SrYb<sub>2</sub>O<sub>4</sub> in Pnma
functional: DFT (r2SCAN)
energy above the convex hull: 0.0 meV atom⁻¹
cohesive energy: 5.81 eV per atom
ρ<sub>calc</sub>: 8.42 g cm⁻³
formation energy with SOC: -3.383 eV per atom
experimental value: density 8.42 g/cm³ (CaFe2O4 type, X-ray density, X-ray diffraction)

Y2Ni4Ga3Ge in P-4m2
functional: DFT (r2SCAN)
distance between the nearest nickel and gallium atoms: 2.35 angstrom
distance between the nearest nickel and germanium atoms: 2.38 angstrom
distance between the nearest yttrium and nickel atoms: 3.10 angstrom

inverse spinel magnesium indium oxide in P4<sub>1</sub>22
functional: r2SCAN shifted to the HSE06 gap
threshold energy for direct absorption of 1 per micrometer: 3.32 eV
theoretical optical absorption onset relative to E<sub>g</sub>: 0.27 eV
threshold energy for direct absorption of 10 per micrometer: 3.90 eV
589 nm absorption coefficient due to k-conserving transitions: 0.00 per μm
ideal solar conversion efficiency of a 0.5 micron thick PV cell without phonon-assisted absorption: 2.4 %

Cr3Ni3Rh2 in Immm
functional: DFT (r2SCAN)
bulk modulus: 181 GPa

MnRh<sub>4</sub>CuIn<sub>2</sub> in P4/mmm
functional: DFT (r2SCAN)
principal EFG component V<sub>zz</sub> at the Cu site: 0.11 ×10²¹ V/m²
(V<sub>xx</sub> − V<sub>yy</sub>)/V<sub>zz</sub> at the Cu site: 0.43
unsigned quadrupole coupling constant (QCC) of Cu: 0.579 MHz
highest Cu NQR frequency: 0.299 MHz

NaLiReF<sub>6</sub> in P-31c
functional: r2SCAN shifted to the HSE06 gap
ordinary refractive index at 589 nm: 1.52
n<sub>c</sub>(589 nm): 1.49

BaSrPdGa in R3m
functional: r2SCAN+rVV10
small-sphere absorption in water over the 400–700 nm range: 46 μm²/μm³
small-sphere absorption in water over the 700–1350 nm range: 7.2 μm²/μm³

Li<sub>3</sub>InH<sub>6</sub> in P2<sub>1</sub>/c
functional: hybrid DFT (HSE06)
theoretical bandgap: 3.7 eV

Ba<sub>4</sub>ZnGa in P4/mmm
functional: r2SCAN+rVV10
total magnetic moment per atom: 0.0 μB per atom

Ba<sub>2</sub>RuO<sub>5</sub> in I4mm
functional: DFT (r2SCAN)
effective mass of conduction electrons within the a–b plane: 4.2 m_0
electron mass parallel to the c-axis: 9.2 m_0

HfTi<sub>3</sub> in Pmmn
functional: DFT (r2SCAN)
principal EFG component V<sub>zz</sub> at the Hf site: 10.7 ×10²¹ V/m²
(V<sub>xx</sub> − V<sub>yy</sub>)/V<sub>zz</sub> at the Hf site: 0.07
unsigned quadrupole coupling constant (QCC) of Hf: 869 MHz
highest Hf NQR frequency: 186 MHz

CsTiSeS2 in P-1
functional: hybrid DFT (HSE06)
theoretical bandgap: 1.8 eV